Computed values

Formula	Symmetry	Case	Theory	Result
AgCu2O4	Imma, no. 74	-	PBEsol+DMFT	largest lasting magnetic moment of any d shell in the paramagnetic regime 0.260 Bohr magnetons; max. d-shell μ_inst 0.846 Bohr magnetons; quasiparticle mass enhancement 1.706
MoMnAs	P4_2/mmc, no. 131	-	PBEsol+DMFT	largest lasting magnetic moment of any d shell in the paramagnetic regime 0.143 Bohr magnetons; max. d-shell μ_inst 1.889 Bohr magnetons; quasiparticle mass enhancement 1.191
V2AlO6	C2/m, no. 12	-	PBEsol+DMFT	largest lasting magnetic moment of any d shell in the paramagnetic regime 0.426 Bohr magnetons; max. d-shell μ_inst 1.514 Bohr magnetons; quasiparticle mass enhancement 1.627
VMnSe5	P21/m	on the lattice of NbMnSe5	PBEsol+DMFT	largest lasting magnetic moment of any d shell in the paramagnetic regime 3.253 Bohr magnetons; max. d-shell μ_inst 3.472 Bohr magnetons
LaCoSi2	Cmcm	-	PBEsol+DMFT	largest lasting magnetic moment of any d shell in the paramagnetic regime 0.121 Bohr magnetons; max. d-shell μ_inst 1.365 Bohr magnetons; quasiparticle mass enhancement 1.205
TiFe3Al2	P4/mmm, no. 123	-3.6% biaxial strain parallel to (001)	PBEsol+DMFT	largest lasting magnetic moment of any d shell in the paramagnetic regime 0.732 Bohr magnetons; max. d-shell μ_inst 1.766 Bohr magnetons; quasiparticle mass enhancement 1.635
MnAgTl2Te4	I-42m, no. 121	-	PBEsol+DMFT	largest lasting magnetic moment of any d shell in the paramagnetic regime 3.974 Bohr magnetons; max. d-shell μ_inst 4.057 Bohr magnetons
Ni3Cu2Zn3	Immm	-	PBEsol+DMFT	largest lasting magnetic moment of any d shell in the paramagnetic regime 0.056 Bohr magnetons; max. d-shell μ_inst 0.914 Bohr magnetons; quasiparticle mass enhancement 1.254
FePd2PtNi4	Pmmm, no. 47	-	PBEsol+DMFT	largest lasting magnetic moment of any d shell in the paramagnetic regime 2.794 Bohr magnetons; max. d-shell μ_inst 2.942 Bohr magnetons
TlCuF3	Pm-3m, no. 221	-	PBEsol+DMFT	largest lasting magnetic moment of any d shell in the paramagnetic regime 0.962 Bohr magnetons; max. d-shell μ_inst 0.982 Bohr magnetons
Ta2MnCuPt12	I4/mmm, no. 139	-0.5% biaxial strain parallel to (001)	PBEsol+DMFT	largest lasting magnetic moment of any d shell in the paramagnetic regime 4.030 Bohr magnetons; max. d-shell μ_inst 4.116 Bohr magnetons
hexagonal Mn5Ge3	-	+2.4% biaxial strain parallel to (0001)	PBEsol+DMFT	largest lasting magnetic moment of any d shell in the paramagnetic regime 3.022 Bohr magnetons; max. d-shell μ_inst 3.301 Bohr magnetons
LaMnPtGe2	I-4m2, no. 119	(001)-plane biaxial strain: -3%, cell clamped out of plane	PBEsol+DMFT	largest lasting magnetic moment of any d shell in the paramagnetic regime 3.029 Bohr magnetons; max. d-shell μ_inst 3.297 Bohr magnetons
Ba2VO3	C2/m, no. 12	lattice fixed to that of Sr2VO3	PBEsol+DMFT	largest lasting magnetic moment of any d shell in the paramagnetic regime 2.868 Bohr magnetons; max. d-shell μ_inst 2.978 Bohr magnetons
V3PtB4	Pmmm, no. 47	(001)-plane biaxial strain: +3%, cell clamped out of plane	PBEsol+DMFT	largest lasting magnetic moment of any d shell in the paramagnetic regime 0.354 Bohr magnetons; max. d-shell μ_inst 1.853 Bohr magnetons; quasiparticle mass enhancement 1.299
FePbGe	P4/mbm, no. 127	-	PBEsol+DMFT	largest lasting magnetic moment of any d shell in the paramagnetic regime 1.692 Bohr magnetons; max. d-shell μ_inst 2.283 Bohr magnetons; quasiparticle mass enhancement 4.194